Computed values

[PET-OMat-S (machine-learned potential)] CoPt2Rh12 (space group I4/m): bulk modulus = 234 GPa
[LDA] orthorhombic HgNO3I (space group No. 62), two-dimensional (2D) nanosheet, 1-layer slab: electron affinity = 4.21 eV
[PBEsol] KScTe2 (space group Cmcm): volume = 31.4 Å³ per atom
[PBEsol] (1 0 0)-oriented tetragonal CuSr2Ge2O7 surface (space group No. 113), slab thickness = 8.3 Å: ionization energy = 4.43 eV